{"formula": "diamond cubic Si", "sg": "Fd-3m", "case": "Zn on Si's site next to interstitial Cu, charge +1, spin 1, about C3v symmetry, nucleus: Si with 4 Si at 2.35 to 2.37 Å, 2.35 Å from the atom with the most spin, mean of 6 alike", "xc": "DD-PBE0 on HSE06 geometries", "remark": "the ground state is unsure; probably depends on the cell's size; the isotropic part lacks core polarization", "isotropic ²⁹Si hyperfine coupling a [MHz]": -0.18, "axial ²⁹Si hyperfine coupling b (A∥ = a + 2b) [MHz]": -1.65}